Calculated properties

r2SCAN-L run on TiCo2Al2 (space group I4/mmm), at 2 GPa finished: density of states within about 0.2 eV of the Fermi level = 0.767 states/eV per atom, spin polarisation near the Fermi level = -21.02 %, largest spin moment on one atom = 1.381 μB
DFT (r2SCAN) run on Pd3PtIn4 (space group Pm) finished: density of states within about 0.2 eV of the Fermi level = 0.403 states/eV per atom
MS0 run on CaP₂Zr (space group R3̄m) finished: density of states within about 0.2 eV of the Fermi level = 0.102 states/eV per atom
r2SCAN-L run on AgHfZn (space group P6̄m2) finished: density of states within about 0.2 eV of the Fermi level = 0.584 states/eV per atom, mean Fermi velocity = 4.735 10⁵ m/s
DFT (r2SCAN) run on AgPtCu (space group P4/nmm) finished: density of states within about 0.2 eV of the Fermi level = 0.343 states/eV per atom
hybrid DFT (HSE06) run on Rh₂TaTi₅ (space group P4̄m2) finished: density of states within about 0.2 eV of the Fermi level = 0.934 states/eV per atom
SCAN+rVV10 run on B2 CuPd finished: density of states within about 0.2 eV of the Fermi level = 0.928 states/eV per atom, mean Fermi velocity = 3.171 10⁵ m/s
hybrid DFT (HSE06) run on CrPt₄V (space group Pmmm), -3% uniaxial strain along [010] finished: density of states within about 0.2 eV of the Fermi level = 0.557 states/eV per atom, spin polarisation near the Fermi level = 23.68 %
DFT (LDA) run on Ba2CuS3 (space group Immm) finished: density of states within about 0.2 eV of the Fermi level = 0.106 states/eV per atom
DFT (LDA) run on Au₄InNi (space group P4/mmm) (remark: doubtful) finished: density of states within about 0.2 eV of the Fermi level = 0.445 states/eV per atom
DFT (PBEsol) run on CMo₃NTa (space group Imm2) finished: density of states within about 0.2 eV of the Fermi level = 0.404 states/eV per atom, shear modulus (Hill average) = 166.7 GPa, Young's modulus (Hill average) = 419.9 GPa, Drude plasma energy (mean over directions) = 3.908 eV, resistivity times mean free path, ρλ (mean over directions) = 14.66 10⁻¹⁶ Ω m², Poisson's ratio (Hill average) = 0.260
DFT (r2SCAN) run on CuMoRuW (space group Pmm2) finished: density of states within about 0.2 eV of the Fermi level = 0.712 states/eV per atom, mean Fermi velocity = 4.108 10⁵ m/s, Drude plasma energy (mean over directions) = 5.252 eV, resistivity times mean free path, ρλ (mean over directions) = 8.786 10⁻¹⁶ Ω m²
hybrid DFT (HSE06) run on GaSi (space group Amm2) finished: density of states within about 0.2 eV of the Fermi level = 0.289 states/eV per atom
optB88-vdW run on ordered Hf₀.₅Zr₀.₅Ag (space group P4mm) finished: density of states within about 0.2 eV of the Fermi level = 0.553 states/eV per atom, mean Fermi velocity = 4.714 10⁵ m/s
TPSS run on LaScZn₂ (space group Fm3̄m) (remark: doubtful: the average over energy may be far from the value at the Fermi level itself, and can even change the other way) finished: density of states within about 0.2 eV of the Fermi level = 1.168 states/eV per atom
hybrid DFT (HSE06) run on AlGaLaZn₂ (space group Imm2) finished: density of states within about 0.2 eV of the Fermi level = 0.219 states/eV per atom
DFT (r2SCAN) run on Y2AuPd (space group Fm-3m), on the lattice of Y2RhPd finished: density of states within about 0.2 eV of the Fermi level = 0.612 states/eV per atom, mean Fermi velocity = 6.190 10⁵ m/s, Drude plasma energy (mean over directions) = 6.359 eV, resistivity times mean free path, ρλ (mean over directions) = 8.874 10⁻¹⁶ Ω m²
hybrid DFT (HSE06) run on Ru₃ScTa₂ (space group P4/mmm), on the lattice of LaTa2Ru3 finished: density of states within about 0.2 eV of the Fermi level = 0.531 states/eV per atom
PBEsol+SOC run on FeHfRh₂ (space group P4/mmm) (remark: not the ground state) finished: density of states within about 0.2 eV of the Fermi level = 1.048 states/eV per atom, largest spin moment on one atom = 2.969 μB, largest orbital moment on one atom, in size = 0.100 μB
PBEsol+SOC run on Cd₃Co₂Ni (space group P4/mmm) finished: density of states within about 0.2 eV of the Fermi level = 1.339 states/eV per atom, largest spin moment on one atom = 1.023 μB, largest orbital moment on one atom, in size = 0.087 μB
rMS-RPBEl run on LiAgCu (space group P3m1), on the lattice of PdAgCu finished: density of states within about 0.2 eV of the Fermi level = 0.285 states/eV per atom, mean Fermi velocity = 10.38 10⁵ m/s
DFT (r2SCAN) run on CrMn₂Ni (space group P4/mmm), +1.5% uniaxial strain along [100], other dimensions held (remark: doubtful) finished: density of states within about 0.2 eV of the Fermi level = 0.521 states/eV per atom, mean Fermi velocity = 3.726 10⁵ m/s, spin polarisation near the Fermi level = -18.18 %, largest spin moment on one atom = 3.802 μB, energy relative to the unstrained cell = 1.530 meV/atom, uniaxial stress, positive in tension = 2.353 GPa
DFT (LDA) run on O₂P₂Se (space group I4/mmm) finished: density of states within about 0.2 eV of the Fermi level = 0.132 states/eV per atom
DFT (PBEsol) run on Ga₃PtSi₂Y₃ (space group P6̄2m) finished: density of states within about 0.2 eV of the Fermi level = 0.427 states/eV per atom, shear modulus (Hill average) = 50.14 GPa, Young's modulus (Hill average) = 128.5 GPa, elastic constant C11 = 135.9 GPa, elastic constant C12 = 81.36 GPa, elastic constant C13 = 66.09 GPa
DFT (r2SCAN) run on Hg₂O₃Sr (space group Immm) finished: density of states within about 0.2 eV of the Fermi level = 0.198 states/eV per atom
WC run on ScTiAg8 (space group P4/m) finished: density of states within about 0.2 eV of the Fermi level = 0.307 states/eV per atom
hybrid DFT (HSE06) run on VW2N3 (space group R32) finished: density of states within about 0.2 eV of the Fermi level = 0.413 states/eV per atom, shear modulus (Hill average) = 234.8 GPa, Young's modulus (Hill average) = 591.9 GPa, elastic constant C11 = 720.5 GPa, elastic constant C12 = 203.5 GPa, elastic constant C13 = 254.2 GPa
DFT (r2SCAN) run on Zr2CoIr3In2 (space group C222), +3% biaxial strain in the (010) plane, other dimensions held finished: density of states within about 0.2 eV of the Fermi level = 0.357 states/eV per atom, energy relative to the unstrained cell = 36.95 meV/atom, mean in-plane stress, positive in tension = 10.93 GPa
DFT (PBEsol) run on BeZnSe2 (space group R-3m) finished: density of states within about 0.2 eV of the Fermi level = 0.221 states/eV per atom, mean Fermi velocity = 4.441 10⁵ m/s
DFT (LDA) run on InPdPtSc (space group F4̄3m), -3.6% biaxial strain in the (111) plane finished: density of states within about 0.2 eV of the Fermi level = 0.468 states/eV per atom, mean Fermi velocity = 6.625 10⁵ m/s
BEEF-vdW run on Ir₅Sr (space group P6/mmm) finished: density of states within about 0.2 eV of the Fermi level = 1.462 states/eV per atom, shear modulus (Hill average) = 73.27 GPa, Young's modulus (Hill average) = 194.5 GPa, elastic constant C11 = 253.0 GPa, elastic constant C12 = 128.5 GPa, elastic constant C13 = 141.6 GPa
DFT (PBEsol) run on Ag₂InTi (space group P2/m) finished: density of states within about 0.2 eV of the Fermi level = 0.644 states/eV per atom, mean Fermi velocity = 3.495 10⁵ m/s, Drude plasma energy (mean over directions) = 4.110 eV, resistivity times mean free path, ρλ (mean over directions) = 13.21 10⁻¹⁶ Ω m²